HSE06 hybrid DFT run on monoclinic HfO2, defect pair of hafnium-site calcium and hafnium-site tantalum (Ca_Hf–Ta_Hf), charge 0, spin 1/2, about C1 symmetry, nucleus: Hf with 7 O at 1.97 to 2.38 Å, 2.11 Å from the atom with the most spin (remark: this charge is never the stable one; the isotropic part lacks core polarization) finished: principal ¹⁷⁷Hf hyperfine value (smallest in size) = -21.0 MHz, principal ¹⁷⁷Hf hyperfine value (middle in size) = -24.8 MHz, principal ¹⁷⁷Hf hyperfine value (largest in size) = -26.9 MHz